DFT results

1. SbF⁻ + Br dissociation channel of electron attachment to an isolated SbFBr molecule: B2GP-PLYP-D3(BJ)//ωB97X-D3(BJ) (remark: not checked against measurements) thermodynamic energy threshold E_thr at 0 K 1.55 eV
2. Ru(dmbd)(CO)3 adsorbed on Ru(10-15), dmbd: 2,3-dimethylbutadiene: detailed balance with unit sticking on rev-vdW-DF2 (remark: this method missed its lab check on binding energies) lg(k_des/s⁻¹) at T = 200 °C -22.8, lg(k_des/s⁻¹) at T = 300 °C -15.1, lg(k_des/s⁻¹) at T = 400 °C -9.8